Formula; Symmetry; System; Functional; Result
Hf1 O4 Sn1; P2₁/m; -; HSE06; computed band gap 4.40 eV
Ag1 Al4; R3̄m; uniaxially strained by -2% along [112̄0]; EAM (force field); V/N 16.5 Å³/atom
Ag1 Ga1 Mg2 Te4; I4̄2m; -; PBEsol; formation energy from the elements -0.51 eV/atom
Cr2 O6 Pb1; P3̄1m; -; LDA; "density of states within about 0.2 eV of the Fermi energy 0.489 states/eV per atom; spin polarization around the Fermi energy 93.10 %; max. atomic spin moment m_s 0.994 μB"
NiAs-type SnCu; -; -; PET-OMat-S (machine-learned potential); formation energy from the elements -0.02 eV/atom
SrHg3Ga; I4mm; +1.5% uniaxial strain along [100]; PBEsol; lowest optical phonon frequency at Γ (imaginary shown as negative) 21.67 cm^-1
Co3 Fe1 Mn2 Si6; C2/m; -; r2SCAN; "density of states within about 0.4 eV of the Fermi energy 0.415 states/eV per atom; VRH shear modulus G 108.1 GPa; Hill Young's modulus E_H 284.5 GPa; highest Gamma-point phonon wavenumber of the calculated cell 421.1 cm^-1; ν_H 0.315; longitudinal sound speed in the polycrystalline material 7.642 km/s"
Pd1 S4 Sn1; C2/m; -; LDA; V/N 19.3 Å³/atom